Calculated properties

We ran r²SCAN + Boltzmann transport with a constant mean free path on Heusler Ni2TiIn (r2SCAN-optimized geometry) (remark: not checked against measurements; the lattice has imaginary phonons at 295 K in one or more functionals) and found that its transverse orbital magnetoresistance Δρ/ρ (averaged over three axes, with field times mean free path at 100 T nm) is 1.3 %, its transverse orbital magnetoresistance Δρ/ρ (averaged over three axes, with field times mean free path at 1000 T nm) is 39 %, its longitudinal orbital magnetoresistance Δρ/ρ (averaged over three axes, with field times mean free path at 100 T nm) is 0.90 % and its longitudinal orbital magnetoresistance Δρ/ρ (averaged over three axes, with field times mean free path at 1000 T nm) is 14 %. When a parallel bilayer of BN sliding from Ab Bc to Ab Ca stacking (sites lettered from the bottom, anions in capitals) is calculated with r²SCAN+rVV10 (remark: not checked against measurements), the interlayer binding energy is 19.75 meV/Å², the sliding barrier is 4.52 meV per unit cell, the sliding barrier per area is 0.836 meV/Å², the peak interlayer shear stress is 289 MPa, the 2D elastic constant C11 of one layer is 304.7 N/m and the 2D elastic constant C12 of one layer is 64.7 N/m. When a Ga atom (bonded to 5 O; 3.69 Å from the defect) at interstitial H (charge +1; as a hydroxyl; nearest metals Ga at 2.3 Å, Ga at 2.3 Å, Ga at 2.8 Å, Ga at 2.8 Å and Ga at 3.2 Å) in amorphous Ga2O3 is calculated with HSE06 on r²SCAN geometries (remark: such values missed their lab check; a learned potential made the glass), the quadrupole coupling C_Q of ⁷¹Ga is 17.4 MHz. We ran HSE06 on r²SCAN geometries on a Ga atom (bonded to 4 O; 2.46 Å from the defect) at interstitial H (charge -1; as a hydroxyl; nearest metals Ga at 2.5 Å, Zn at 2.7 Å, In at 2.8 Å, In at 3.1 Å and In at 3.1 Å) in a-InGaZnO4 (low density, 4.75 g/cc) (remark: such values missed their lab check; a learned potential made the glass; metals trap two of the electrons, and in HSE06 such forms are almost never as stable as charge +1; includes a lasting rearrangement of the glass) and found that its quadrupole coupling C_Q of ⁷¹Ga is -20.3 MHz.